Calculated properties

When hexagonal ZrAgAl (space group P63/mmc) is calculated with r²SCAN, the lattice constant a is 4.536 Å, the lattice constant c is 6.272 Å, the density is 6.718 g/cm³, the mean distance to the nearest neighbour is 2.763 Å and the shortest distance between two atoms is 2.619 Å.

We ran HSE06 on monoclinic IrInO4 (001) (space group P2/c) (10.6 Å slab) (remark: doubtful) and found that its theoretical band gap is 0.45 eV.

When tetragonal ordered LaSe0.8S0.2 (110) (space group I4/mmm) (12.0 Å slab) is calculated with LDA, the work function is 2.78 eV.

We ran r²SCAN on monoclinic TlNi3O6 (space group C2/m) and found that its density of states within about 0.2 eV of the Fermi level is 0.742 states/eV per atom.

When tetragonal YSc2N3 (001) (space group P4/nmm) (13.8 Å slab) is calculated with HSE06, the surface energy is 0.79 J/m2.

We ran HSE06 on a Bi dopant on a Ti site in rhombohedral SnB2TiO6 (space group R-3) (site fraction 1/4) and found that its mean distance from the doped site to its 6 nearest neighbours is 2.394 Å.

We ran r2SCAN+SOC on orthorhombic PtSbSe (010) (space group Pmn21) (10.3 Å slab) and found that its density of states within about 0.2 eV of the Fermi level is 0.702 states/eV per atom.

When a Rb dopant on a Sr site (10-fold site) in tetragonal Sr3TiO5 (space group I4/mcm) (site fraction 1/12) is calculated with BEEF-vdW, the substitution energy is 3.30 eV.

When the (100) surface of HfNiSi2 (space group P4/nmm) (14.6 Å film) is calculated with TM, the work function is 4.44 eV.

When tetragonal LaPtBN (space group P4/nmm) is calculated with PBEsol, the density of states within about 0.4 eV of the Fermi level is 0.302 states/eV per atom.

We ran SOGGA on hexagonal IrB (11-20) (space group P-6m2) (7.5 Å slab) and found that its work function is 5.37 eV.

We ran HSE06 on monoclinic SnPbHgO2Cl2 (space group Cm) (remark: doubtful: it includes the strain energy of another functional's geometry) and found that its energy of mixing from Pb2HgO2Cl2 and Sn2HgO2Cl2 in the C2/m structure is -2.838 meV/atom.